Simulation summary

- Ga2SbBi [I-42d, No. 122], (110) surface, film thickness 6.7 Å: DFT-PBE surface formation energy 0.40 J m-2